{"formula": "La2MgTiO6", "sg": "P21/c", "xc": "r2SCAN+U", "compression modulus [GPa]": 158}
{"formula": "ZnAlBO4", "sg": "Pnma", "xc": "r²SCAN", "mass density [g/cm³]": 4.52, "E_compound − E_competing phases [meV per atom]": 41, "cohesive energy per atom [eV/atom]": 5.79}
{"formula": "γ-WO3", "xc": "r2SCAN+U", "compression modulus [GPa]": 41, "expt.": "bulk modulus 27 GPa"}
{"formula": "GaGeO2(AsO4)", "sg": "C2", "xc": "r2SCAN+rVV10", "CBM effective mass [m0]": 0.45}
{"formula": "scandium molybdenum nitride ScMo2N3", "sg": "R32", "case": "hydrogen interstitial", "xc": "r²SCAN", "E_bind (single H interstitial) [eV]": -1.17, "volume occupied by a single inserted H atom [Å^3]": 2.8, "net cell magnetic moment change ΔM for one added H atom [μ_B]": 0.00}
{"formula": "α-LiGaO2", "sg": "R-3m", "xc": "an optimally tuned hybrid with spin-orbit coupling", "calculated E_g [eV]": 7.04, "expt.": "LiGaO2 (orthorhombic, Pna21): band gap 5.6 eV"}
{"formula": "CsHf6Zr3N12", "sg": "C2/m", "xc": "r²SCAN", "Wulff shape elongation": 1, "flatness of the equilibrium crystal shape": 6.02, "Wulff area ratio A_{hkl}/A_total for the dominant form [%]": 73, "mean specific surface energy of the Wulff polyhedron [J/m^2]": 0.56}
{"formula": "NaLiCa2Lu2Si2O8F4", "sg": "P21", "case": "(100) surface", "xc": "r²SCAN", "valence band maximum below the vacuum level [eV]": 6.30}
{"formula": "orthorhombic InS", "sg": "Pnnm", "xc": "r2SCAN+rVV10", "mass density [g/cm³]": 5.13, "E_compound − E_competing phases [meV per atom]": -35, "cohesive energy per atom [eV/atom]": 3.55, "expt.": "density 5.18 g/cm³"}
{"formula": "vanadium oxide V7O8", "sg": "Cm", "xc": "r2SCAN+U", "shear elastic modulus [GPa]": 82, "Young's modulus [GPa]": 211}
{"formula": "barium cadmium indium phosphide Ba23CdIn16P32", "sg": "P2", "case": "spin-unpolarized", "xc": "HSEsol", "calculated E_g [eV]": 1.63}
{"formula": "SbTe2", "sg": "C2/m", "xc": "r2SCAN+D4", "cell volume per atom [Å3/atom]": 33.7}